Computed values

Crystal  Case  Functional  Remark  Quadrupole coupling C_Q of ⁷¹Ga [MHz]
amorphous In-Ga-Zn oxide (In:Ga:Zn = 2:2:1)  Ga atom (bonded to 5 O; 3.58 Å from the defect) at interstitial H (charge -1; as a hydroxyl; nearest metals Ga at 2.4 Å, In at 2.6 Å, In at 2.7 Å, In at 3.2 Å and In at 3.2 Å)  LAK on r2SCAN geometries  such values missed their lab check; a learned potential made the glass; metals trap two of the electrons, and in HSE06 such forms are almost never as stable as charge +1; includes a lasting rearrangement of the glass  8.3
amorphous Ga2O3  Ga atom (bonded to 5 O; 3.58 Å from the defect) at an O vacancy holding one H (charge -1; as H on metal; the missing O was bonded to 3 Ga; nearest metals Ga at 1.3 Å, Ga at 1.6 Å, Ga at 2.6 Å, Ga at 3.5 Å and Ga at 3.5 Å)  LAK on r2SCAN geometries  such values missed their lab check; a learned potential made the glass; metals trap two of the electrons, and in HSE06 such forms are almost never as stable as charge +1  -11.3